When the reaction Al* + 3 F* + NH3(g) → Al vacancy + AlF3(NH3)(g) at a top Al atom (originally bonded to 2 O and 2 F) on amorphous Al2O3 with 7.2 F per nm² (1.11 nm² cell) is calculated with RPBE//r2SCAN+rVV10 (remark: not checked against measurements; one patch of a glass that a learned potential made; the surface is metastable, as it has a lower form), the overall ΔE per removed atom is 0.26 eV. We ran RPBE//r2SCAN+rVV10 on the etch reaction AlF3(s) + 2 THF(g) → AlF3(THF)2(g) of bulk AlF3 in R-3c (remark: only r2SCAN+rVV10 has a lab check's verdict) and found that its overall ΔE per removed atom is 0.40 eV. When the etch reaction ZrF4(s) + 2 CH4(g) → ZrF2(CH3)2(g) + 2 HF(g) of bulk ZrF4 in C2/c is calculated with ωB97M-V//r2SCAN+rVV10 (remark: only r2SCAN+rVV10 has a lab check's verdict), the overall ΔE per removed atom is 7.38 eV.